DFT results

| formula | space group | case | theory | remark | surface energy [J/m2] |
|---|---|---|---|---|---|
| cubic RhSbTe | P2_13, #198 | (100) face | r2SCAN | - | 0.85 |
| orthorhombic SnTi3O8 | Immm, #71 | (001) face | r2SCAN+rVV10 | - | 0.93 |
| Sr2C3 | I-43d | (321) surface | r2SCAN | perhaps lowered by a distortion | 0.68 |
| trigonal HfSc2C2 | P-3m1, #164 | (0001) face | r2SCAN+D4 | - | 1.17 |
| KCo2Al8Si | Cmmm | (100) surface, no spin | r2SCAN | - | 1.40 |
| rhombohedral CrAl3O6 | R3, #146 | (0001) face | r2SCAN | - | 1.83 |
| cubic Co2P | Fm-3m, #225 | (331) face, spin-paired calculation | r2SCAN | - | 2.36 |
| tetragonal In5HgZrLu | P4/mmm, #123 | (112) face | r2SCAN | - | 0.69 |
| BeCdAs4 | Pc | (010) surface | r2SCAN+rVV10 | - | 0.86 |
| tetragonal Au3GdO6 | I4_1/a, #88 | (110) face | r2SCAN | may be polar | 1.28 |
| PbCu3Ti2O7 | P63/mcm | (11-22) surface | r2SCAN | perhaps lowered by a distortion | 0.28 |
| Sm6CrO12 | R-3 | (0001) surface, no spin | r2SCAN | - | 0.76 |
| BaAg2S2 | Pnma | (210) surface | r2SCAN+rVV10 | perhaps lowered by a distortion | 0.69 |
| cubic RuMg2O4 | Fd-3m, #227 | (110) face | r2SCAN | - | 1.24 |
| orthorhombic Cs2Se2S | Pmc2_1, #26 | (110) face | r2SCAN | - | 0.16 |
| BaHfS3 | R-3 | (0001) surface | r2SCAN | - | 0.42 |
| NbMoGeSi3 | P4mm | (102) surface | r2SCAN | - | 1.99 |
| BaBi2O6 | P-31m | (0001) surface | r2SCAN+rVV10 | - | 0.80 |
| Cd3Si6As8 | P4332 | (111) surface | r2SCAN+rVV10 | may be polar | 0.79 |
| orthorhombic TcWSiP | Pmm2, #25 | (013) face | r2SCAN | - | 2.33 |
| Al5AsP4 | Cmc21 | (530) surface | r2SCAN+rVV10 | - | 1.03 |
| rhombohedral Ga6Zn8Cu3Y2 | R-3m, #166 | (0001) face | PBEsol | - | 1.03 |
| Ir4Zn3Al | Im-3m | (310) surface | r2SCAN | - | 2.40 |
| tetragonal Ga6La | P4/mmm, #123 | (201) face | r2SCAN | - | 0.71 |
| MgBeF4 | Cmcm | (010) surface | r2SCAN+rVV10 | - | 0.73 |
| In2TiSe5 | C2/m | (001) surface | r2SCAN | - | 0.11 |
| Cs2CdSn | P42/m | (001) surface | r2SCAN+rVV10 | - | 0.20 |
| monoclinic WDy2O6 | C2/c, #15 | (010) face | r2SCAN | - | 1.17 |
| tetragonal Zn4SbTe2I | I-42m, #121 | (102) face | r2SCAN | - | 0.33 |
| trigonal Hf7PtBa8O24 | P-3m1, #164 | (10-12) face | r2SCAN | - | 1.13 |
| trigonal TlI3 | P-3c1, #165 | (10-12) face | r2SCAN+rVV10 | - | 0.24 |
| rhombohedral Ni3ZnO7 | R-3, #148 | (0001) face, spin-paired calculation | r2SCAN | - | 0.35 |